formula, space group, system, functional, remark, result
NbCu2NdBa2O8, P4/mmm, "potassium substituting for barium (K_Ba), 1 out of 4", GGA-PBEsol, -, density of states N(E) averaged over approximately EF ± 0.4 eV 0.558 states/eV per atom; max. atomic spin moment ms 2.603 μB
aluminium diboride, P-3m1, -, r2SCAN+SOC, -, density of states N(E) averaged over approximately EF ± 0.4 eV 0.112 states/eV per atom
Sn2TiZr2Se10, C2/m, "neutral titanium antisite on the zirconium site (Ti_Zr), periodic cell with 30 atoms", rVV10, -, density of states N(E) averaged over approximately EF ± 0.4 eV 0.230 states/eV per atom
ReTa3S6Se2, Cm, "antimony substituting for selenium (Sb_Se), 1 out of 4", HISS, -, density of states N(E) averaged over approximately EF ± 0.4 eV 0.183 states/eV per atom
Ga3Pd4Y2Ge, P-4m2, -, GGA-PBEsol, -, density of states N(E) averaged over approximately EF ± 0.4 eV 0.497 states/eV per atom
Al4Pd3PtCa2, P-4m2, "neutral palladium antisite on the platinum site (Pd_Pt), periodic cell with 40 atoms", HSE12s, -, density of states N(E) averaged over approximately EF ± 0.4 eV 0.388 states/eV per atom
MoNi3, P63/mmc, "W substituting for Mo, 1 in 6", GGA-PBEsol, -, density of states N(E) averaged over approximately EF ± 0.4 eV 1.047 states/eV per atom
SnAgPt6, P4/mmm, "neutral platinum vacancy (V_Pt) (next to 4 Ag and 8 Pt), periodic cell with 32 atoms", GGA-PBEsol, -, density of states N(E) averaged over approximately EF ± 0.4 eV 0.833 states/eV per atom
Ir4YSr, F-43m, "scandium substituting for yttrium (Sc_Y), 1 out of 4", GGA-PBEsol, -, density of states N(E) averaged over approximately EF ± 0.4 eV 0.772 states/eV per atom
Ga3Y10Sb3, P-62m, -, HSE, -, density of states N(E) averaged over approximately EF ± 0.4 eV 0.456 states/eV per atom
D022 niobium trialuminide, -, "cobalt substituting for aluminum (Co_Al) (site 2 of 2), 1 out of 27", HSE, -, density of states N(E) averaged over approximately EF ± 0.4 eV 0.208 states/eV per atom; degree of spin polarisation around EF -4.24 %; max. atomic spin moment ms 2.004 μB
ScRh2Pt2In3, Cm, -, HSE, "doubtful: the cells may differ in a second way, such as a distortion that only some of them made, so their differences needn't come from the stated change", density of states N(E) averaged over approximately EF ± 0.4 eV 0.276 states/eV per atom